First-principles data

The reaction Ru(tmm)(CO)3 → Ru(tmm)(CO)2* + CO* (Ru(tmm)(CO)3 = tricarbonyl(trimethylenemethane)ruthenium) at a full inhibitor layer of ethanol (bound by EtOH → C2H5O* + ½ H2; 5.7 per nm²) on Ru (0001), bare (1.57 nm² periodic slab model) was studied in r2SCAN+rVV10 (remark: not checked against measurements; the inhibitors move aside, over an unknown barrier; the top may be a constrained point on the way into the layer), where its transition-state energy relative to the separated reactants equals 1.64 eV and its inhibitor-induced shift in transition-state energy (inhibited minus uninhibited surface, each at its best site) equals 5.58 eV. Within r2SCAN-D4//PBE0-D3(BJ), the gas-phase reaction ZnMe2(NMe3) → ZnMe2 + NMe3 (remark: not checked against measurements) is found to have a bond dissociation enthalpy, ΔH_298 of 39.6 kJ/mol. The reaction C4H7O2* + H* → C3H8 + CO2* at a full inhibitor layer of butanoic acid (bound by nPrCOOH + OH* → C4H7O2* + H2O; 3.4 per nm²) on a-SiO2 with a surface OH coverage of 4.1 per nm² (1.45 nm² periodic slab model) was studied in transition-state theory on ωB97M-V//r2SCAN+rVV10 (remark: r2SCAN+rVV10 missed its lab check on layers' densities and losses; a higher saddle may lie on the way; one patch of a glass that a learned potential made; the slab has a lower form; with estimated vibrations), where its forward Arrhenius activation energy at 250 °C equals 3.81 eV, its 250 °C rate constant in the forward direction, as log10(k/s⁻¹) equals -23.2 and its log10 of the back-reaction rate constant in s⁻¹ at 250 °C equals 3.0. Within r2SCAN ΔSCF on r2SCAN+rVV10 geometries, a surface Al atom (bonded to 3 O, and to Cl of the adsorbate; 0.3 Å above the adsorbate-free surface's top heavy atom) beside reacted SiCl4 (split into Cl3Si (on Al and O) and Cl (on Al)) on bare α-Al2O3(0001) (coverage 0.73 per nm²) (remark: its lab check passed, but had no case like this; its calibration, in a metal, may not carry over; other products may be lower) is found to have an Al 2p3/2 core-electron binding energy (CEBE) from the adsorbate-free substrate's vacuum level on a scale anchored to one measured line of 78.93 eV. Within PBEsol on HSE06 geometries, a Si dangling bond (backed by three Si, a model of the Pb1 centre) (charge 0; spin moment 1 μB; 1.1 Å into the Si from the interface; nearest its centre are Si at 0.0 Å, Si at 2.3 Å and Si at 2.3 Å) in a stack of Si(001) with an overlayer of Si4O5N2 (remark: atoms' shifts narrowly missed their lab check; one small model of the interface) is found to have a defect-induced initial-state Si 2p core-level shift for one atom 0.0 Å from the defect center of 0.24 eV, an initial-state contribution to the defect-induced Si 2p binding-energy shift ΔEB of an individual atom 2.3 Å from the defect center (algebraically lower of 2 distinct shifts at that distance) of 0.00 eV, a defect-induced initial-state Si 2p binding-energy shift averaged over 2 atoms 2.3 Å from the defect center (higher-valued of 2 site types at that distance) of 0.06 eV, a defect-induced initial-state O 1s core-level shift for one atom 3.0 Å from the defect center of 0.07 eV, a defect-induced O 1s core-level binding energy shift (initial-state approximation, mean of 2 atoms at 3.3 Å from the defect centre) of -0.01 eV and a defect-induced initial-state O 1s core-level shift for one atom 3.4 Å from the defect center of 0.00 eV. Within r2SCAN meta-GGA, an H on metal at interstitial H (charge -1) in a-InGaZnO4 obtained at a quenching rate of 3 K ps⁻¹ (remark: such values missed their lab check, which had only other elements; a learned potential made the glass; most sites include a lasting rearrangement of the glass; most sites probably have a lower form) is found to have a ²H quadrupole coupling e²qQ/h (C_Q), average magnitude over 28 sites of 0.053 MHz, a min. absolute ²H QCC (C_Q, 28 sites) of 0.027 MHz, an unsigned quadrupolar coupling C_Q of the ²H nucleus, greatest value among 28 sites of 0.079 MHz, a 1σ scatter of absolute ²H C_Q values over 28 sites of 0.016 MHz, a size of the quadrupole coupling C_Q of ²H (mean over the 6 sites where it's bonded to 1 Ga and 1 Zn) of 0.064 MHz and a size of the quadrupole coupling C_Q of ²H (mean over the 3 sites where it's bonded to 1 In and 1 Ga) of 0.057 MHz. wurtzite AlN with Zn on 2.08% of the cation sites and O on 2.08% of the anion sites (stress-free, one quasi-random Al47ZnN47O cell, lowest unconstrained path found for polarization reversal in 48 formula units) was studied in HSE06 on r2SCAN+rVV10 geometries (remark: not checked against measurements), where its polarization switching barrier equals 88.5 meV per formula unit. Within transition-state theory on r2SCAN+rVV10, the reaction C4H4N* + H2 → pyrrole + H* at a full inhibitor layer of pyrrole (bound by pyrrole → C4H4N* + ½ H2; 4.0 per nm²) on Cu (111), bare (A = 1.48 nm², P = 10 Pa) (remark: this method missed its lab check on layers' densities and losses; the loss may only thin the layer) is found to have a lg(r_net / s⁻¹) per site, competing pathways excluded, T = 150 °C of -6.1, a lg(r_net / s⁻¹) per site, competing pathways excluded, T = 250 °C of -4.4, a lg(r_net / s⁻¹) per site, competing pathways excluded, T = 350 °C of -3.3 and a lg(r_net / s⁻¹) per site, competing pathways excluded, T = 450 °C of -2.5. Within optB88-vdW//rev-vdW-DF2, the elementary step *NHN → *NH + *N on the Hf/N-terminated (100) facet of HfN (remark: not checked against measurements; the program warned about an electronic state) is found to have an energy of reaction with all species adsorbed separately of -0.02 eV. Within scalar-relativistic ωB97M-V, a single gas-phase pair of neutral As and Kr atoms (lowest state found, referenced to the free atoms) (remark: not checked against measurements) is found to have an interaction energy ΔE_int at 0.7 Å of 602.1 eV, an interaction energy ΔE_int at 0.8 Å of 358.2 eV, an interaction energy ΔE_int at 0.9 Å of 226.6 eV, an interaction energy ΔE_int at 1 Å of 149.6 eV, an interaction energy ΔE_int at 1.1 Å of 100.9 eV and an interaction energy ΔE_int at 1.2 Å of 68.56 eV. Within LAK on r2SCAN geometries, β-Ga2O3 (C2/m) with Sb on 2.5% of the Ga sites (9.5×10²⁰ cm⁻³) (periodic array of neutral dopants, site beside 6 O, at the undoped r2SCAN lattice, site symmetry m, no spin-orbit coupling) (remark: not checked against measurements; one dopant per cell can't show mixed charge states) is found to have a host-band free-carrier count per dopant of 0.00. Within ωB97M-V/SMD//B3LYP-D4 with no outer waters, aqueous complex formation ([Hf(OH)2(H2O)6]^2+ + C4H6O6 = [Hf(C4H4O6)(H2O)6]^2+ + 2 H2O) (ligand, in any protonation state: L-tartrate) (remark: not checked against measurements, and ωB97M-V/SMD's mean absolute error on binding constants is 8.1 log units) is found to have a log10(Keq) at T = 25 °C of 7.7 and a standard reaction Gibbs energy at 25 °C of -43.7 kJ/mol. gaseous GaFI2 (name: fluorodiiodogallium) was studied in ωB97X-D3(BJ), where its harmonic frequency ω_1 (of 6 modes, lowest first) equals 66 cm^-1, its harmonic frequency ω_2 (of 6 modes, lowest first) equals 131 cm^-1, its harmonic frequency ω_3 (of 6 modes, lowest first) equals 145 cm^-1, its harmonic frequency ω_4 (of 6 modes, lowest first) equals 220 cm^-1, its harmonic frequency ω_5 (of 6 modes, lowest first) equals 329 cm^-1 and its harmonic frequency ω_6 (of 6 modes, lowest first) equals 696 cm^-1. free-standing 2H-MoTe2 monolayer with an adsorbed Bi atom was studied in HSE06 hybrid DFT (remark: such sites, shapes and spins missed their lab check), where its minimum Bi–Te distance for defect charge -1 equals 2.71 angstrom, its out-of-plane height of Bi above the monolayer's outer atomic plane in the -1 charge state equals 2.63 angstrom and its q_Bader(Bi), charge state -1 equals -0.21 e. the gas-phase ion-pair formation e⁻ + TaMe → Ta⁺ + CH3⁻ + e⁻ was studied in PBE0-D3(BJ)//ωB97X-D3(BJ) (remark: not checked against measurements; an atom's spin-orbit lowering may be too small), where its Eth (thermochemical, 0 K) equals 10.01 eV. Within r2SCAN ΔSCF on r2SCAN+rVV10 geometries, a surface Mo atom (bonded to 10 Mo, and to 2 Cl of the adsorbate; 0.1 Å above the adsorbate-free surface's top heavy atom) beside reacted GaCl3 (split into Ga (on Mo) and 3 × Cl (on Mo)) on bare Mo(110) (coverage 0.89 per nm²) (remark: its lab check passed, but had no case like this; other products may be lower) is found to have a Mo 3d5/2 BE (vs. EF, one-point calibration to experiment) of 227.85 eV, a Mo 3d5/2 binding energy shift relative to the substrate peak of -0.05 eV, a Mo 3d5/2 initial-state shift vs. the substrate line of 0.17 eV and a relaxation contribution to the Mo 3d5/2 chemical shift with respect to the substrate peak of -0.22 eV. the reactant complex of the gas-phase ligand exchange IrCp(CO)2 + Al(CH3)3 → Ir(CH3)(CO)2 + Al(CH3)2Cp (spin singlet) was studied in PBE0-D3(BJ)//ωB97X-D3(BJ) (remark: not checked against measurements), where its ΔH_298 with respect to the isolated reactants equals -62.8 kJ/mol. Within r2SCAN ΔSCF on r2SCAN+rVV10 geometries, an N atom (in C6H17HfN2; bonded to 2 C and Hf, and to Hf of the surface) of the adsorbed product of the step O-Hf(NEtMe)3* → O-HfH(NEtMe)2* + MeN=CHMe (earlier: Hf(NEtMe)4 binds at O-H and loses NEtMe as HNEtMe) on hydroxylated monoclinic HfO2(-111), with 2.3 terminal OH and 2.3 bridging OH per nm² (coverage 0.76 per nm²) (remark: its lab check passed, but had no case like this; the product may have lower forms) is found to have a N 1s core-electron binding energy (CEBE) from the adsorbate-free substrate's vacuum level on a scale anchored to one measured line of 402.97 eV. Within HSE06 hybrid DFT, an interface-adjacent O vacancy in the Al2O3/4H-SiC(0001) heterostructure (Si-face (0001) 4H-SiC/a-Al2O3 interface 1, site 5.9 Å into the Al2O3, bonded to 3 Al) (remark: one site in one model; a metastable level; includes a wider rearrangement of the stack; not converged with the cell's size; this method missed its lab check) is found to have a vertical charge transition level (charge +1 to 0) above the valence-band maximum of 4H-SiC of 2.89 eV, an E_relax after vertical transition (+1 → 0) of 1.49 eV, a vertical charge transition level (charge 0 to +1) above the valence-band maximum of 4H-SiC of -0.05 eV, an E_relax after vertical transition (0 → +1) of 1.46 eV and a total mass-weighted displacement, +1/0 of 2.8 amu^½ Å. Within binary-encounter-Bethe (BEB) theory on Hartree-Fock orbitals with an ωB97M-V threshold, gaseous Nb(O)Me3 (name: trimethyloxoniobium) (remark: not checked against measurements; Hartree-Fock's electronic state may differ from DFT's) is found to have a rate coefficient for ionization by electron impact (Maxwell–Boltzmann distribution, k_BT_e = 2 eV) of 2.8e-16 m³/s, a rate coefficient for ionization by electron impact (Maxwell–Boltzmann distribution, k_BT_e = 3 eV) of 2.5e-15 m³/s, a rate coefficient for ionization by electron impact (Maxwell–Boltzmann distribution, k_BT_e = 5 eV) of 1.8e-14 m³/s and a rate coefficient for ionization by electron impact (Maxwell–Boltzmann distribution, k_BT_e = 10 eV) of 9.7e-14 m³/s. the N-terminated rock-salt TaN(111) / hcp Ru(0001) junction (listed bottom to top, common cell with 3:4 surface unit cells, peak strain 0.2%, successive crystals' close-packed directions rotated 30°) was studied in LAK + Landauer transport (remark: the same calculation in r2SCAN missed its lab check on sharp joins of pure metals; an idealized interface), where its areal resistance equals 2.45 fΩ m², its mean electron reflection coefficient for incidence from the bottom TaN layer equals 80.4 %, its mean electron reflection probability for incidence from the upper Ru equals 80.4 % and its ballistic Landauer conductance per unit area equals 0.3283 ×10¹⁵ S/m². An O atom (bonded to 1 In and 3 Zn; 3.09 Å from the defect) at an O vacancy holding one H (charge +1; as H on metal; the missing O was bonded to 4 In; nearest metals In at 2.1 Å, In at 2.2 Å, In at 2.2 Å, In at 2.4 Å and Zn at 3.5 Å) in non-crystalline In-Zn oxide of metal composition In:Zn = 1:1 was studied in r2SCAN meta-GGA (remark: such values missed their lab check; a learned potential made the glass), where its electric quadrupole coupling constant C_Q of the O-17 nucleus equals -1.16 MHz and its electric field gradient asymmetry parameter equals 0.20. A substrate-free layer, 0.78 nm thick, parallel to the (001) plane of MoSi2 (I4/mmm, No. 139) (6 atomic planes, both sides ending in Si 1.29 Å above the adjacent Mo plane as cut, ordered Cl overlayer adsorbed on the upper side at 9.7 atoms nm⁻², current in the [010] direction at 300 K) was studied in RPBE on rescaled r2SCAN geometries (remark: not checked against measurements; the adsorbed atoms are so close that they probably repel and overlap; for the clean film: very sensitive to the Fermi level), where its ballistic conductance relative to the clean film along the same crystal direction equals 1.75. A H interstitial in Cu2O (Pn-3m, No. 224) (minimum-energy configuration at every charge state) was studied in HSE06 hybrid DFT (remark: not checked against measurements), where its charge-state +1 relaxation volume, Fermi level pinned to the valence band edge equals 9.9 Å^3, its V_rel (q = +1, EF = CBM) equals 13.7 Å^3, its lowest (most negative or least positive) strain derivative of the formation energy among defect orientations, (001) biaxial tension, charge state +1, Fermi level at the valence band maximum equals -47 meV/%, its upper bound over defect orientations of the formation energy change per unit tensile biaxial strain in the (001) plane, charge +1, Fermi level at VBM equals -8 meV/%, its strain derivative of the defect formation energy for uniaxial stress along [110] (tensile strain positive), charge state +1, EF at the VBM, minimum over defect orientations equals -18 meV/% and its maximum strain derivative of the defect formation energy over orientations, uniaxial tension along [110], charge state +1, Fermi level at the VBM equals 1 meV/%.